{"compound": "rhombohedral Ca2NI", "space_group": "#166", "system": "(11-20) surface, 7.5 Å film", "method": "RPBE", "conduction band minimum below the vacuum level [eV]": 1.98}
{"compound": "cubic Ru3Sb", "space_group": "#221", "system": "Sb_Ru (q = 0), 32-atom cell, Sb-rich", "method": "MACE-MPA-0 (machine-learned potential)", "energy of formation [eV]": 0.27}
{"compound": "HfZrTi2N4", "space_group": "I-4m2", "system": "neutral Ti vacancy (site 2 of 2), 32-atom cell, from the pure elements", "method": "DFT (PBE)", "remark": "doubtful: it includes the strain energy of another functional's geometry", "energy of formation [eV]": 2.63}
{"compound": "trigonal ordered Sn0.5Si0.5C", "space_group": "#156", "method": "DFT (PBE)", "cell length a [angstrom]": 3.350, "c [angstrom]": 16.53}
{"compound": "tetragonal PZT 50/50 (Pb2ZrTiO6)", "space_group": "#99", "method": "DFT (PBEsol)", "cell length a [angstrom]": 3.995, "c [angstrom]": 8.409, "density ρ [g/cc]": 8.036, "average distance from each atom to its closest neighbor [angstrom]": 2.066, "avg. distance from Zr to its 5 NNs [angstrom]": 2.035}
{"compound": "Mg3NiF8", "space_group": "P2/m", "system": "neutral H interstitial, 24-atom cell", "method": "DFT (PBEsol)", "total magnetization of the cell [μ_B]": 3, "maximum atom-resolved spin moment [μ_B]": 1.394}
{"compound": "tetragonal InGaAl2N4", "space_group": "#82", "system": "(100) surface, 11.3 Å film", "method": "r2SCAN+D3(BJ)", "ionization energy [eV]": 5.05}
{"compound": "rhombohedral ScGaO3", "space_group": "#161", "method": "DFT-LDA", "formation energy [eV/atom]": -3.03}
{"compound": "α-silver gallium oxide", "system": "(11-20) surface, 6.0 Å film", "method": "r2SCAN meta-GGA", "ionization energy [eV]": 5.52}
{"compound": "monoclinic GeSnSi2O8", "space_group": "#10", "method": "r2SCAN meta-GGA", "electron effective mass [m0]": 0.33}
{"compound": "CsH2AsO4", "space_group": "P21/m", "method": "DFT (PBEsol)", "remark": "doubtful", "directionally averaged hole effective mass (harmonic mean) [m0]": 5.403}
{"compound": "rhombohedral Ta8C5", "space_group": "#166", "system": "V_C (q = 0) (site 3 of 3), 26-atom cell, Ta-rich", "method": "r2SCAN meta-GGA", "energy of formation [eV]": 0.09}